| Crystal | Space group | Theory | Shear modulus (Hill average) [GPa] | Young's modulus (Hill average) [GPa] | Elastic constant C11 [GPa] | Elastic constant C12 [GPa] | Elastic constant C44 [GPa] | Poisson's ratio (Hill average) |
|---|---|---|---|---|---|---|---|---|
| TiOs₂Pb | Fm3̄m | HSE06 | 117.8 | 304.9 | 394.2 | 174.0 | 123.1 | 0.295 |